Compound, Symmetry, System, Method, Result
CBr₄N₂S₃, #33, at 3 GPa, TASK, hole mass (harmonic mean over directions) 2.156 m_e
β-cristobalite SiO₂, #122, -, DFT-r2SCAN, hole mass (harmonic mean over directions) 3.231 m_e
CaSbO₃, #12, -, DFT-PBEsol, hole mass (harmonic mean over directions) 1.041 m_e; shear modulus (Hill average) 51.58 GPa; Young's modulus (Hill average) 137.9 GPa; Poisson's ratio (Hill average) 0.337; longitudinal speed of sound in a polycrystal 6.369 km/s
Cd2HgZnS4, Pm, -1.5% biaxial strain in the (001) plane, DFT (LDA), "hole mass (harmonic mean over directions) 0.285 m_e; energy relative to the unstrained cell 2.885 meV/atom; mean in-plane stress, positive in tension -1.341 GPa"